Calculated properties

| Compound | Space group | Theory | Magnetic moment [μB per atom] |
|---|---|---|---|
| triclinic Ba4UPu3O12 | P-1 | r2SCAN+U | 0.7 |
| tetragonal U2Ni3CuSi4 | P-4m2 | r2SCAN | 0.0 |
| monoclinic AgNiF4 | P21/c | r2SCAN+U | 0.0 |
| orthorhombic Nb2Mn3Pd | Ama2 | r2SCAN | 0.0 |
| monoclinic KCr2Te4 | P2/m | r2SCAN+rVV10 | 0.8 |
| orthorhombic Sr2MnHfSe5 | Cmc21 | r2SCAN+rVV10 | 0.0 |
| orthorhombic Mg30MnFeO32 | Pmmm | r2SCAN+U | 0.0 |
| Fe2Ni8Sn | C2/m | r2SCAN | 0.9 |
| cubic MnFe3S4 | P-43m | r2SCAN | 0.0 |
| orthorhombic RhPd14Sn | Amm2 | r2SCAN | 0.3 |
| triclinic Gd3BiO7 | P-1 | r2SCAN | 0.0 |
| orthorhombic sodium vanadyl phosphate (NaVO(PO4)) | Pnma | r2SCAN+U | 0.0 |
| Li2AmO3 | Cmmm | r2SCAN | 0.8 |
| monoclinic C14H14N8NiO2 | P21/c | r2SCAN+rVV10 | 0.1 |
| cubic TiCoRhSn | F-43m | r2SCAN | 0.5 |
| tetragonal Mg2NiF6 | P42/mnm | r2SCAN+U | 0.0 |
| Fe2ZnGa | P4/mmm | r2SCAN | 0.0 |
| MgTiIrIn | P4mm | r2SCAN | 0.0 |
| monoclinic CsTlNbCl6 | C2/c | r2SCAN+rVV10 | 0.1 |
| monoclinic K2Cu(SO4)2·6H2O | P21/c | r2SCAN+U | 0.0 |
| La2CuPtO6 | C2/m | r2SCAN | 0.0 |
| Rb3OsBr2F6 | P-3m1 | r2SCAN | 0.0 |
| tetragonal NbFeRuZn | I-4m2 | r2SCAN | 0.0 |
| triclinic Ba2Fe(HP2O7)(P2O7) | P1 | r2SCAN+U | 0.2 |
| K3FeSe3 | P21/c | r2SCAN+rVV10 | 0.0 |
| trigonal RbMgPuBr6 | P-31c | r2SCAN+rVV10 | 0.6 |
| triclinic C24H24CuN6O14S2 | P-1 | r2SCAN+rVV10 | 0.0 |
| tetragonal LaNi10Si2 | P4/nmm | r2SCAN | 0.0 |
| cubic NiRh7 | Fm-3m | r2SCAN | 0.4 |
| hexagonal Y6NiAs2 | P-62m | r2SCAN | 0.5 |
| orthorhombic Ti6MoNi5 | Immm | r2SCAN | 0.0 |
| hexagonal K6ReP4 | P63mc | r2SCAN+rVV10 | 0.1 |